First-principles data

revTPSS predicts that Ni3S2 (R32) has an electronic DOS in a window of about ±0.2 eV centered on the Fermi energy of 0.420 states/eV per atom.
DFT (PBEsol) gives Al2O6TiY (P-3m1) an electronic DOS in a window of about ±0.2 eV centered on the Fermi energy of 0.282 states/eV per atom, a spin polarisation in the vicinity of the Fermi level of 100 % and a maximum local spin moment of 0.775 Bohr magnetons.